DFT results

r²SCAN gives Pb₅Rh₂LiK (space group I4/mcm) (face: (0 0 1)) (remark: with most of the surface rearranged) an average surface energy of the equilibrium crystal shape of 0.33 J m⁻², an equilibrium crystal shape (ECS) flatness of 1.14, an elongation of the equilibrium crystal shape of 1, a Wadell sphericity of the Wulff polyhedron of 0.90, a formation energy of a 5-nanometer particle of -0.125 eV/atom and an area fraction of {001} facets in the Wulff shape of 15 %.

r²SCAN gives Hf₃Y₂CN₄ (space group R3̄m) an E_f of -1.83 eV/atom.

r2SCAN+rVV10 predicts that InMgCuTe₃ (space group Cm) has a mass density of 5.22 g/cc, an energy above the lowest-energy combination of other phases of 27 meV per atom and a cohesive energy of 3.22 eV/atom.

HSE06 gives GaHoBa₂Se₅ (space group Cmc2₁) (remark: 4f levels left out) a theoretical bandgap of 1.98 eV.